{"formula": "4H-silicon carbide", "sg": "P63mc", "case": "point defect Au_{Si}, 4H polytype, charge 0, spin 3/2, on the hexagonal site of Si, about C3v symmetry, nucleus: C with 3 Si at 1.85 to 1.86 Å and 1 Au at 2.12 Å, 2.12 Å from the atom with the most spin, mean of 3 alike", "xc": "HSE06 hybrid DFT", "principal ¹³C hyperfine coupling constant of smallest magnitude [MHz]": 1.00, "intermediate-magnitude principal value of the ¹³C hyperfine tensor [MHz]": 1.31, "¹³C hyperfine principal value Azz (largest in magnitude) [MHz]": 33.8, "part of the ¹³C hyperfine constant a_iso due to core-electron spin polarization [MHz]": -15.0}
{"formula": "amorphous indium zinc oxide with an atomic In:Zn ratio of 1:5", "case": "O atom (neighbours Zn at 1.99 Å (which has 3 O), Zn at 2.09 Å (5 O), Zn at 2.17 Å (4 O), Zn at 2.21 Å (4 O), In at 2.23 Å (6 O); 2.63 Å from the defect) at an O vacancy holding one H (charge +1; as H on metal; the missing O was bonded to 4 Zn; nearest metals Zn at 1.9 Å, Zn at 1.9 Å, Zn at 2.1 Å, Zn at 2.6 Å and Zn at 3.2 Å)", "xc": "HSE06 ΔSCF on r²SCAN geometries", "remark": "not checked against measurements; a learned potential made the glass; without the cell's charged background, about 0.2 eV higher per unit of positive charge", "ΔBE(O 1s) relative to the O mean in the defect-free film [eV]": -0.02}
{"formula": "amorphous indium zinc oxide with an atomic In:Zn ratio of 5:1", "case": "O atom (bonded to 3 In and 1 Zn; 3.37 Å from the defect) at an O vacancy holding two H (charge +2; as one H on metal and a hydroxyl; the missing O was bonded to 3 In; nearest metals In at 2.0 Å, In at 2.1 Å, In at 2.3 Å, Zn at 3.4 Å and In at 3.6 Å)", "xc": "r2SCAN meta-GGA", "remark": "such values missed their lab check; a learned potential made the glass", "¹⁷O quadrupole coupling C_Q (eQV_zz/h) [MHz]": 2.04, "ηQ": 0.50}
{"formula": "amorphous gallium zinc oxide with an atomic Ga:Zn ratio of 5:1", "case": "O atom (bonded to 3 Ga; to 4 Ga without the defect; 2.77 Å from the defect) at an O vacancy (charge +2; the missing O was bonded to 3 Ga; nearest metals Ga at 2.6 Å, Ga at 2.7 Å, Ga at 2.8 Å, Ga at 3.0 Å and Ga at 3.4 Å)", "xc": "LAK on r²SCAN geometries", "remark": "such values missed their lab check; a learned potential made the glass", "¹⁷O quadrupole coupling C_Q (eQV_zz/h) [MHz]": 4.05}
{"formula": "m-zirconium dioxide", "case": "Hf_{Zr}–Ta_{Zr} pair, charge +1, atom: Ta with 7 O at 1.94 to 2.22 Å, part of the defect", "xc": "HSE06 ΔSCF on r²SCAN geometries", "remark": "such values missed their lab check, which had only other elements; the frozen core may make Ta's shifts 10 to 20% too large", "Ta 4f core-level binding energy shift relative to substitutional Ta on the Zr site in charge state +1 [eV]": -0.01}
{"formula": "initially clean Au(111) after adsorption of 10.3 Cl atoms per nm²", "case": "removal of one surface atom as AuCl(g), 0.87 nm² cell", "xc": "r²SCAN+rVV10", "remark": "not checked against measurements; a rebuilt layer, which a real surface needn't reach; an upper bound", "removal energy of the most easily removed site found, with surface species providing any ligands [eV]": 3.13}
{"formula": "single Br atom on free-standing graphene, divacancy with 4 rim C → O substitutions", "xc": "transition-state theory on HSE06-D3(BJ) on r²SCAN+rVV10 geometries", "remark": "not checked against measurements; bonds of the sheet break open; the atom probably desorbs more easily than it passes; rough, by a factor of ten or more; no tunnelling", "base-10 logarithm of the through-sheet barrier-crossing rate in s⁻¹ (from the landing position, 25 °C)": -43.2, "base-10 logarithm of the through-sheet barrier-crossing rate in s⁻¹ (from the landing position, 400 °C)": -13.0}
{"formula": "α-quartz SiO2(0001) with 9.7 geminal silanols per nm², after replacing 6.3 OH per nm² by Cl", "case": "removal of one surface atom as SiCl4(g), 1.44 nm² cell", "xc": "HSE06//r²SCAN+rVV10", "remark": "not checked against measurements; a rebuilt layer, which a real surface needn't reach; an upper bound", "removal energy of the most easily removed site found, with surface species providing any ligands [eV]": 1.03}
{"formula": "isolated (100)-oriented AlN film with 6 cation layers, taken from the body-centred tetragonal P42/mnm structure", "case": "indexed on a 5.3 × 5.3 × 3.1 Å cell, 2×1 cell, with 2 H2O taken up on each face per 33 Å² cell", "xc": "PBEsol on r²SCAN+rVV10 geometries", "remark": "not checked against measurements; sensitive to the arrangement of H", "absolute value of the vacuum-level discontinuity across the film [eV]": 0.00}
{"formula": "In-O bond breaking by OH⁻(aq) in In2O3 modeled as an InF2(H2O)-OIn(OH)2(H2O) cluster", "case": "3 further explicit waters, etchant at 1 mol/L, hydrolysis", "xc": "LC-ωPBE-D3(BJ)/SMD//B3LYP-D4", "remark": "this method missed its lab check; includes the metal's uptake of water; the metal may hold too few waters; forms with a further bridge, which can be much lower, were left out", "ΔGTS relative to the free reactants for In–O bond scission at 25 °C [kJ mol⁻¹]": -51.0, "Gibbs free energy of the product complex relative to the separated reactants at 25 °C [kJ mol⁻¹]": -57.8}
{"formula": "amorphous InGaZnO4 surface at a coverage of 6.9 OH per nm²", "case": "surface Ga atom (bonded to 4 O, and to O of the adsorbate; 2.2 Å below the adsorbate-free surface's top heavy atom) beside the adsorbed product of the step O-HfCl3* + H2O → O-HfCl2(OH)* + HCl (earlier: HfCl4 binds at O-H and loses Cl as HCl), coverage 0.86 per nm²", "xc": "PBEsol ΔSCF on r²SCAN+rVV10 geometries", "remark": "its lab check passed, but had no case like this; one small patch, and a learned potential made the glass; the surface is metastable, as it has a lower form; the product may have lower forms", "Ga 2p3/2 core-level shift with respect to the substrate line [eV]": 0.23}
{"formula": "Ga2O3 (amorphous)", "case": "O atom (bonded to 3 Ga; 2.70 Å from the defect) at an O vacancy (charge 0; the missing O was bonded to 3 Ga; nearest metals Ga at 1.6 Å, Ga at 1.7 Å, Ga at 1.8 Å, Ga at 3.2 Å and Ga at 3.4 Å)", "xc": "HSE06 on r²SCAN geometries", "remark": "such values missed their lab check; a learned potential made the glass", "¹⁷O quadrupole coupling C_Q (eQV_zz/h) [MHz]": 6.23}
{"formula": "Ta-O bond breaking by OH⁻(aq) in Ta2O5 modeled as a TaO(OH)2-OTaO(OH)2 cluster", "case": "3 further explicit waters, etchant at 1 mol/L, hydrolysis", "xc": "ωB97M-V/SMD//B3LYP-D4", "remark": "this method missed its lab check; the change with temperature is unreliable; the metal has fewer neighbors than in many solids, so may react far more easily than its film; the metal may hold too few waters; ωB97M-V's barriers on metals are below measured ones; forms with a further bridge, which can be much lower, were left out", "maximum Gibbs energy rise from the reactants or any minimum to a later transition state at 80 °C [kJ mol⁻¹]": 53.6, "per-bond log10 TST rate (rate in s⁻¹) for 1 M etchant at T = 80 °C": 4.9}
{"formula": "YAG (yttrium aluminum garnet)", "case": "point defect Pd_{Y}", "xc": "G0W0 from r²SCAN + r²SCAN relaxation energies", "remark": "less sure for a partly filled d or f shell; the host's gap may be too narrow; not converged with the cell's size; not checked against measurements", "E(+/0) - E_VBM [eV]": 1.83}
{"formula": "a (110) superlattice of rock-salt MgO and ZnO", "case": "3 and 1 cation planes in turn, stress-free, space group Pmmm, pseudocubic axes a ≤ b", "xc": "r²SCAN+rVV10", "remark": "not checked against measurements", "length of lattice vector a [Å]": 4.208, "lattice parameter b [Å]": 4.208, "unit cell parameter c [Å]": 4.204, "cell volume divided by the number of formula units [Å3]": 18.61, "maximum angular distortion of the unit cell from 90° [°]": 0.1}
{"formula": "gaseous HfCp2Cl", "case": "name: chlorobis(cyclopentadienyl)hafnium", "xc": "G0W0@ωB97X-D3(BJ)//ωB97X-D3(BJ)", "remark": "not checked against measurements", "IE of occupied level 13, numbered from the top with degenerate levels merged [eV]": 18.2, "IE of occupied level 14, numbered from the top with degenerate levels merged [eV]": 22.7, "IE of occupied level 15, numbered from the top with degenerate levels merged [eV]": 23.1, "IE of occupied level 16, numbered from the top with degenerate levels merged [eV]": 27.1, "IE of occupied level 17, numbered from the top with degenerate levels merged [eV]": 38.7}